Formula & Space group & System & Method & Result \\
\hline
Sc2Ru3Co & R-3m & -1% uniaxial strain along [0001] & DFT (PBEsol) & DOS within ~0.2 eV of E$_F$ 0.925 states/eV per atom; degree of spin polarisation around E$_F$ -22.97 %; maximum local spin moment 0.622 μB; MAE (positive for easy axis) 0.029 meV/atom; magnetocrystalline anisotropy energy per unit volume (positive values favor an easy axis) 0.309 MJ/m³; orbital moment m$_{orb}$ of the most strongly magnetic element 0.069 μB \\
Pd$_4$Co$_4$Mn & I4/mmm, tetragonal & on the lattice of MnCo4Ni4 & DFT (PBEsol) & DOS within ~0.2 eV of E$_F$ 1.189 states/eV per atom; degree of spin polarisation around E$_F$ -24.14 %; polycrystalline shear modulus in the Voigt-Reuss-Hill approximation 139.2 GPa; aggregate Young's modulus Y (VRH) 375.3 GPa; elastic constant C$_{11}$ 671.2 GPa; elastic constant C$_{12}$ 185.9 GPa \\
NiMn$_2$Fe & P2/m, monoclinic & - & r2SCAN meta-GGA & DOS within ~0.2 eV of E$_F$ 1.225 states/eV per atom; Fermi-surface average of v$_F$ 2.290 10⁵ m/s; degree of spin polarisation around E$_F$ 1.12 %; maximum local spin moment 2.803 μB \\
Cu$_3$Ti$_2$Ta$_2$ & P3m1, trigonal & - & r2SCAN+SOC & DOS within ~0.2 eV of E$_F$ 1.026 states/eV per atom \\